{"formula": "Zn- and W-codoped o-Hf₀.₅Zr₀.₅O₂ (Pca2₁), Zn at 3.12% and W at 3.12% of the cation sublattice", "case": "fully relaxed at zero stress, one Hf₁₅Zr₁₅ZnWO₆₄ special quasirandom structure, uniform switching path that exchanges the polar and spacer layers", "xc": "HSE06 on r2SCAN+rVV10 geometries", "remark": "another path to the same state is lower", "calculated band gap (at the transition state) [eV]": 4.31}
{"formula": "Al₀.₇₅Sc₀.₂₅N:O in the held-flat layered hexagonal structure, O on 6.25% of anion sites, compensating cation vacancies on 2.08% of cation sites", "case": "wz (0001) in-plane lattice, ε∥ = +3%, 1 SQS, Al₃₅Sc₁₂N₄₅O₃", "xc": "PBEsol", "remark": "the same calculation in HSE06 missed its lab check", "calculated band gap (counting any defect levels) [eV]": 1.93}